{"compound": "interstitial O in a stack of orthorhombic Hf0.5Zr0.5O2 between TiN(111) electrodes with 5.6 more O per nm²", "system": "N = 6.3×10¹³ cm⁻², inside the electrode at 2.6 Å from interface 1", "method": "GGA-PBEsol", "remark": "one site in one model; not checked against measurements", "ΔEf at the gate-electrode Fermi level, O₂ molecules as reference [eV]": 1.08}